DFT-PBEsol run on Nb3Hf2 (space group Fmmm), under biaxial strain of +1.5% in the (100) plane, other dimensions fixed finished: average DOS within approximately ±0.2 eV of the Fermi level = 1.500 states/eV per atom, energy relative to the unstrained structure = 7.431 meV per atom, average in-plane stress (σ_xx + σ_yy)/2 (tensile > 0) = 4.076 GPa
DFT-PBEsol run on Bi2GaTl (space group P4/mmm), under uniaxial strain of +0.8% in the [100] direction finished: average DOS within approximately ±0.2 eV of the Fermi level = 0.455 states/eV per atom, energy relative to the unstrained structure = -0.149 meV per atom, σ (uniaxial, tension positive) = -0.146 GPa
DFT-PBEsol run on SnAu5 (space group R32), +0.8% (10-10) biaxial strain finished: average DOS within approximately ±0.2 eV of the Fermi level = 0.271 states/eV per atom, average in-plane stress (σ_xx + σ_yy)/2 (tensile > 0) = 1.031 GPa
DFT-PBEsol run on V2W3 (space group C2/m), +2.4% uniaxial strain along [001] finished: average DOS within approximately ±0.2 eV of the Fermi level = 0.594 states/eV per atom, σ (uniaxial, tension positive) = 5.525 GPa
DFT-PBE run on cobalt aluminide (space group Pm-3m), using the IrAl cell parameters finished: average DOS within approximately ±0.2 eV of the Fermi level = 0.629 states/eV per atom, Fermi velocity averaged over the Fermi surface = 2.584 10⁵ m/s, Hill shear modulus = 64.40 GPa, E_VRH = 154.2 GPa, C11 = 138.4 GPa, C44 = 88.23 GPa [experiment: unstrained CoAl (Pm-3m): Young's modulus = 300 GPa]
DFT-PBE run on Co4YLaP4 (space group C2/m), -1% (001) biaxial strain finished: average DOS within approximately ±0.2 eV of the Fermi level = 0.452 states/eV per atom, spin polarization P close to the Fermi level = -0.03 %, highest spin moment of any atom = 0.737 Bohr magnetons, energy relative to the unstrained structure = 2.775 meV per atom, average in-plane stress (σ_xx + σ_yy)/2 (tensile > 0) = -2.887 GPa
DFT (r2SCAN) run on PdNdCd (space group P-62m) finished: average DOS within approximately ±0.2 eV of the Fermi level = 1.308 states/eV per atom, spin polarization P close to the Fermi level = 56.20 %, highest spin moment of any atom = 3.397 Bohr magnetons
DFT-PBEsol run on Nb3TaAs2P2 (space group Cm), +1% (001) biaxial strain (remark: doubtful) finished: average DOS within approximately ±0.2 eV of the Fermi level = 0.166 states/eV per atom